DFT (PBEsol) gives CaBr₂ in No. 58 (constrained to the CaCl₂ lattice) a mean electron effective mass of 0.70 electron masses.
DFT (PBEsol) gives GaBP₂ in No. 156 (remark: doubtful: the gap is so narrow that the bands may be inverted) a mean electron effective mass of 0.31 electron masses.
r2SCAN meta-GGA gives zinc-blende GaP in No. 216 ((001) in-plane biaxial strain of -2.25%) a mean electron effective mass of 0.31 electron masses. Experimentally, GaP (F-43m) has an electron mass of 0.25 m_e (n-type, cyclotron mass, B along [100], pulsed-field cyclotron resonance).
r2SCAN meta-GGA predicts that zinc-blende Si₀.₅Ge₀.₅ ((001) in-plane biaxial strain of -0.5%) has a mean electron effective mass of 0.26 electron masses.
r2SCAN meta-GGA gives InBN₂ in No. 115 a mean electron effective mass of 0.18 electron masses.
DFT (PBE) gives ordered Ge₀.₂₅Si₀.₇₅ in No. 156 (-1.5% [0001] uniaxial strain, lateral dimensions fixed) a mean electron effective mass of 0.28 electron masses.
DFT (PBE) predicts that BN in No. 216 ((111) in-plane biaxial strain of +1%) has a mean electron effective mass of 0.39 electron masses.
DFT (PBEsol) predicts that rock-salt CaS in Fm-3m has a mean electron effective mass of 0.40 electron masses.
DFT (PBEsol) predicts that ordered Cd₀.₅Mg₀.₅S₀.₅Se₀.₅ in No. 160 has a mean electron effective mass of 0.15 electron masses.
mBJ predicts that Na2O in Fm-3m has a mean electron effective mass of 0.54 electron masses.
DFT (PBE) gives antifluorite Li2S in Fm-3m (-2.4% biaxial strain in the (111) plane) a mean electron effective mass of 0.39 electron masses.
GFN1-xTB (tight binding) gives 3C-SiC in F-43m (+5.4% shear strain between [001] and [110]) (remark: doubtful) a mean electron effective mass of 0.43 electron masses. Experiment gives unstrained SiC (3C, F-43m) an electron mass of 0.32 m_e (conductivity).
vdW-DF-cx predicts that cristobalite-type BAsO₄ (external pressure of 2.5 GPa) has a mean electron effective mass of 0.81 electron masses.
DFT (PBEsol) gives InAlN2 in P3m1 a mean electron effective mass of 0.13 electron masses.
GFN1-xTB (tight binding) gives B₂NP in No. 122 ((110) in-plane biaxial strain of +1.5%) a mean electron effective mass of 0.71 electron masses.
DFT (PBEsol) predicts that ordered Sc₀.₅In₀.₅N in No. 156 has a mean electron effective mass of 0.20 electron masses.